Simulation summary

compound; space group; system; method; remark; result
AuPd₃; I4/mmm, no. 139; -; OFR2; doubtful; "density of states within about 0.2 eV of the Fermi level 1.563 states/eV per atom; mean Fermi velocity 2.415 10⁵ m/s"
Ag5Pd; P-62m; on the lattice of Ag5In; SG4; -; density of states within about 0.2 eV of the Fermi level 0.300 states/eV per atom
W₂VB₂; P4/mbm, no. 127; -; HISS+SOC; -; density of states within about 0.2 eV of the Fermi level 0.283 states/eV per atom
Ti₃Zr₃Te₄; Amm2, no. 38; -; r2SCAN+rVV10; doubtful; density of states within about 0.2 eV of the Fermi level 0.457 states/eV per atom
Co2Fe; C2/c; +1.2% uniaxial strain along [010]; PBEsol; -; "density of states within about 0.2 eV of the Fermi level 1.110 states/eV per atom; spin polarisation near the Fermi level -47.23 %; largest spin moment on one atom 2.528 μB; energy relative to the unstrained cell 0.737 meV/atom; uniaxial stress, positive in tension 1.946 GPa"
MgAgCu2; I-4m2; -; mTASK; -; "density of states within about 0.2 eV of the Fermi level 0.260 states/eV per atom; mean Fermi velocity 12.98 10⁵ m/s"
Ag; Fm-3m; -0.75% biaxial strain in the (110) plane; SCC-DFTB (tight binding); -; "density of states within about 0.2 eV of the Fermi level 0.336 states/eV per atom; mean Fermi velocity 11.71 10⁵ m/s; energy relative to the unstrained cell 0.753 meV/atom; mean in-plane stress, positive in tension -0.875 GPa"
V₃Se; Pm3̄n, no. 223; fixed Nb₃Se cell; r²SCAN; -; density of states within about 0.2 eV of the Fermi level 0.890 states/eV per atom
Bi₂HfBa; R3̄m, no. 166; -; optB88-vdW; -; "density of states within about 0.2 eV of the Fermi level 0.235 states/eV per atom; mean Fermi velocity 5.437 10⁵ m/s"
ZrScP₂; P4/mmm, no. 123; -; rev-vdW-DF2; -; "density of states within about 0.2 eV of the Fermi level 0.356 states/eV per atom; mean Fermi velocity 6.854 10⁵ m/s"
Al₂Ga₂N₃P; P3m1, no. 156; under 5 GPa pressure; HSE06; -; density of states within about 0.2 eV of the Fermi level 0.038 states/eV per atom
rutile NbO2; P42/mnm; -; r²SCAN; -; density of states within about 0.2 eV of the Fermi level 0.453 states/eV per atom
RhMo₂C; P6₃/mmc, no. 194; -; AM05; -; density of states within about 0.2 eV of the Fermi level 0.739 states/eV per atom
Ag6In; C2/m; on the lattice of Ag6Al; rev-vdW-DF2; -; density of states within about 0.2 eV of the Fermi level 0.275 states/eV per atom
2H-VSe2; P63/mmc; -; LDA (VWN); -; "density of states within about 0.2 eV of the Fermi level 0.674 states/eV per atom; spin polarisation near the Fermi level -21.82 %; largest spin moment on one atom 0.624 μB"
In3Sn; Pm-3m; -; r²SCAN; doubtful; "density of states within about 0.2 eV of the Fermi level 0.418 states/eV per atom; mean Fermi velocity 11.49 10⁵ m/s"